* Mo2TaW(100) surface (No. 71), 11.1 Å slab: r2SCAN mean nearest-neighbour distance 2.636 Å, geometric slab thickness excluding atomic radii 9.644 Å, shortest interatomic distance d_min 2.453 Å
* CoGe3Pr(100) surface (No. 107), 6.4 Å slab: PBEsol mean nearest-neighbour distance 2.441 Å, geometric slab thickness excluding atomic radii 4.421 Å, shortest interatomic distance d_min 2.233 Å
* Co2Si3, (0001) film, about 9 Å thick, with Ge for the outermost Si: PBEsol mean nearest-neighbour distance 2.308 Å, out-of-plane distance between the outermost atoms 8.263 Å, separation between a replacement atom and the closest atom in the rest of the thin film 2.480 Å
* GeLaMg2Sn(100) surface (No. 107), 6.6 Å slab: PBEsol mean nearest-neighbour distance 2.821 Å, geometric slab thickness excluding atomic radii 4.819 Å, shortest interatomic distance d_min 2.640 Å
* AgGaOS(001) surface (No. 14), 14.6 Å slab: PBEsol mean nearest-neighbour distance 2.063 Å, geometric slab thickness excluding atomic radii 14.00 Å, shortest interatomic distance d_min 1.742 Å
* IrPd3(100) surface (No. 139), 3.9 Å slab: r2SCAN mean nearest-neighbour distance 2.585 Å, geometric slab thickness excluding atomic radii 2.748 Å, shortest interatomic distance d_min 2.580 Å
* Co4Pt5Ni (P4/mmm), (110) surface, 7.5 Å film: r2SCAN mean nearest-neighbour distance 2.594 Å, geometric slab thickness excluding atomic radii 5.708 Å, shortest interatomic distance d_min 2.565 Å
* CrNTi(100) surface (No. 129), 7.3 Å slab: PBEsol (remark: doubtful) mean nearest-neighbour distance 1.949 Å, geometric slab thickness excluding atomic radii 5.878 Å, shortest interatomic distance d_min 1.879 Å
* Fe6Ta7(10-11) surface (No. 166), 4.2 Å slab: PBEsol mean nearest-neighbour distance 2.464 Å, geometric slab thickness excluding atomic radii 3.542 Å, shortest interatomic distance d_min 2.364 Å
* ZnAs2F12 (P-1), sheet, 1 layer: HSE06+D3 mean nearest-neighbour distance 1.761 Å, out-of-plane distance between the outermost atoms 6.892 Å, unit-cell parameter a 4.950 Å, cell parameter along the b axis 5.238 Å
* La4HfAs5 (I4), (100) surface, 18.8 Å film: PBEsol mean nearest-neighbour distance 2.822 Å, geometric slab thickness excluding atomic radii 18.08 Å, shortest interatomic distance d_min 2.559 Å
* Hf2TiRh3 (P4/mmm), (101) surface, 8.8 Å film: r2SCAN mean nearest-neighbour distance 2.628 Å, geometric slab thickness excluding atomic radii 7.744 Å, shortest interatomic distance d_min 2.478 Å
* ZnTe (P6422), (11-20) surface, 7.1 Å film: HSE06 mean nearest-neighbour distance 2.611 Å, geometric slab thickness excluding atomic radii 7.045 Å, shortest interatomic distance d_min 2.530 Å
* Ba8Ca(110) surface (No. 139), 9.0 Å slab: r2SCAN mean nearest-neighbour distance 4.304 Å, geometric slab thickness excluding atomic radii 6.104 Å, shortest interatomic distance d_min 4.277 Å
* LaPtInGa2 (P4/nmm), (100) surface, 4.4 Å film: r2SCAN mean nearest-neighbour distance 2.710 Å, geometric slab thickness excluding atomic radii 3.173 Å, shortest interatomic distance d_min 2.547 Å
* ZrPd6Au2 (C2/m), (100) surface, 8.4 Å film: r2SCAN mean nearest-neighbour distance 2.727 Å, geometric slab thickness excluding atomic radii 7.108 Å, shortest interatomic distance d_min 2.629 Å